Calculated properties

InPb2NbO6 [P4/mmm]
functional: PBEsol
remark: doubtful
hole mass (harmonic mean over directions): 0.651 m_e

monoclinic Pb4SnS2Te3 [C2/m], under biaxial strain of -0.5% in the (001) plane
functional: PBEsol
energy relative to the unstrained cell: 0.494 meV/atom
mean in-plane stress, positive in tension: -0.508 GPa

rhombohedral SiSn [R-3m]
functional: r2SCAN
calculated band gap: 0.00 eV

Si3Ge3N8 [Pm], +1% biaxial strain in the (001) plane, other dimensions held
functional: HSE06@PBE
calculated band gap: 4.34 eV

zincblende germanium carbide [F-43m]
functional: GFN1-xTB (tight binding)
shear modulus (Hill average): 108.5 GPa
Young's modulus (Hill average): 265.1 GPa
elastic constant C11: 265.9 GPa
elastic constant C12: 105.3 GPa
elastic constant C44: 132.7 GPa

orthorhombic PbSnSTe [Pmm2], under biaxial strain of +1% in the (001) plane
functional: LDA
lattice constant a: 4.303 Å
lattice constant b: 6.130 Å
lattice constant c: 4.472 Å
density: 6.836 g/cm³
mean distance to the nearest neighbour: 2.900 Å
shortest distance from S to its first shell of neighbours: 2.727 Å

trigonal copper monoiodide (CuI) [P3m1], under biaxial strain of +2% in the (0001) plane
functional: r2SCAN+D3(BJ)
calculated band gap: 2.16 eV
measured: unstrained CuI (F-43m): band gap = 3.0 eV (approximate)

B20 cobalt monosilicide, under biaxial strain of -2% in the (001) plane
functional: PET-MAD-S 1.6 (machine-learned potential)
volume: 10.2 Å³ per atom

Al4PSb3 [Pmm2], -1% biaxial strain in the (001) plane
functional: MACE-MPA-0+D3(BJ) (machine-learned potential)
energy relative to the unstrained cell: 1.335 meV/atom
mean in-plane stress, positive in tension: -0.820 GPa

trigonal Mg6SSe5 [P3m1]
functional: HSE06+D3(BJ)
calculated band gap: 3.62 eV

tetragonal MgY2O4 [I4/mmm], at 4 GPa
functional: r2SCAN
calculated band gap: 3.61 eV

trigonal GaAlNP [P3m1], under biaxial strain of -1% in the (10-10) plane
functional: PET-OMAD-S (machine-learned potential)
volume: 15.3 Å³ per atom